Calculated properties

(0001) face of ruthenium with 25% of its hcp hollows filled by oxygen in a 2×2 superstructure, C atom (in C9H9O3Ru; bonded to O and Ru, and to 3 Ru of the surface; one of 2 alike) of the adsorbed product of the step Ru(dmbd)(CO)3 → C9H9O3Ru* + H* (Ru(dmbd)(CO)3 dissociates at a C-H bond of one of the diene's methyls; dmbd = 2,3-dimethylbutadiene), areal coverage of 0.99 per square nanometer by r2SCAN on r2SCAN+rVV10 geometries (remark: the product may have lower forms) → Bader effective charge of carbon in the ground state 0.47 e, final-state partial charge on C from Bader analysis, including the charge of the core hole -0.24 e, screening electrons gained by the adsorbate with the core hole (Bader count, which overstates charge transfer) 1.09, CLS_max − CLS_min for C 1s over like atoms (initial state) 0.05 eV